Simulation summary

When the reaction CH3CH2I* → CH2CH2I* + H* on Mo(110) precovered with 1.7 PhEt per nm² (1.75 nm² cell, PhEt: ethylbenzene) is calculated with RPBE//rev-vdW-DF2 (remark: the layer rearranges into a higher form than its reference, and a lower one may exist; the search may have missed a lower arrangement of the layer; any barrier to entering the layer is left out; the saddle is mainly another motion than the bond's breaking; a reactant or product has no intact minimum; further bonds break past the saddle), the energy of the transition state relative to the gas-phase reactant is 0.39 eV.